DFT results

| formula | space group | system | method | remark | result |
|---|---|---|---|---|---|
| GaMo4GeC2 | P-6m2, hexagonal | (11-20) facet, 7.7-Å-thick slab | r²SCAN | - | electronic density of states near the Fermi level (within about 0.2 eV) 0.553 states/eV per atom |
| Zr2Hf2N3 | C2/m, monoclinic | - | rev-vdW-DF2 | - | electronic density of states near the Fermi level (within about 0.2 eV) 0.371 states/eV per atom |
| Ir5TiSc4 | P4/mmm, tetragonal | (101) facet, 12.2-Å-thick slab | GGA-PBEsol | - | electronic density of states near the Fermi level (within about 0.2 eV) 0.568 states/eV per atom |
| Ta2MnFe | Fm-3m | - | r²SCAN | - | electronic density of states near the Fermi level (within about 0.2 eV) 0.617 states/eV per atom; average electron speed at the Fermi level 3.425 10⁵ m/s; electron spin polarization in an energy window around EF 64.01 %; largest local magnetic moment (spin contribution) 1.535 μ_B |
| MoTa5 | Cmmm, orthorhombic | (010) facet, 6.9-Å-thick slab | GGA-PBEsol | - | electronic density of states near the Fermi level (within about 0.2 eV) 1.190 states/eV per atom |
| AlNiTh | P-62m, hexagonal | (10-10) facet, 6.0-Å-thick slab | HISS+SOC | - | electronic density of states near the Fermi level (within about 0.2 eV) 0.565 states/eV per atom |
| Ta2W2Mo | R-3m | (10-11) surface, 11.3 Å film | OFR2 | - | electronic density of states near the Fermi level (within about 0.2 eV) 0.826 states/eV per atom |
| MoCrAs2 | Pmc21, orthorhombic | (010) facet, 6.2-Å-thick slab | HSEsol | - | electronic density of states near the Fermi level (within about 0.2 eV) 0.256 states/eV per atom |
| Cu3Ag | R-3m, rhombohedral | (11-20) facet, 6.6-Å-thick slab | BEEF-vdW | doubtful | electronic density of states near the Fermi level (within about 0.2 eV) 0.257 states/eV per atom |
| Bi2Sc2Sr2S | I4/mmm, tetragonal | (100) facet, 9.7-Å-thick slab | r²SCAN | - | electronic density of states near the Fermi level (within about 0.2 eV) 0.929 states/eV per atom |
| NbCu2Zn3 | P4/mmm | - | GGA-PBEsol | - | electronic density of states near the Fermi level (within about 0.2 eV) 0.379 states/eV per atom; Voigt–Reuss–Hill shear modulus 56.21 GPa; Young's modulus E in the Hill approximation 149.5 GPa; elastic constant C11 197.7 GPa; elastic constant C12 114.3 GPa; elastic constant C13 133.7 GPa |
| η-Ti3N2 | R-3m | (11-20) surface, 4.5 Å film | LDA | - | electronic density of states near the Fermi level (within about 0.2 eV) 0.649 states/eV per atom |